Calculations on tetragonal Hf₀.₅Zr₀.₅O₂ (P42/nmc) (Hf₁₆Zr₁₆O₆₄ SQS supercell, one configuration, matched to the polar phase's (011) plane at +1% biaxial strain, own lowest-energy orientation) with DFT (LDA) (remark: the same calculation in r2SCAN+rVV10 missed its lab check; linear only in small fields; functionals disagree widely) yield an average clamped static dielectric constant of 96.1, a static permittivity normal to the film at fixed strain, with its fourfold axis in the film's plane of 61.7, a smallest eigenvalue of the static εr tensor at zero strain change of 18.4, an intermediate principal value of the clamped static dielectric tensor of 61.7 and a largest principal static relative permittivity ε^S of 208.3.
Calculations on defect-pyrochlore-structured AgNbO₃ (P1 crystal, free of mechanical stress) with r²SCAN+rVV10 (remark: not checked against measurements; functionals give different forms of the defect-pyrochlore cell; the defect-pyrochlore cell's phonons weren't tested) yield an average bond length at the Ag sites of 2.470 Å, a CN_eff(Ag) of 4.1, an average bond length at the Nb sites of 1.934 Å and a CN_eff(Nb) of 5.2.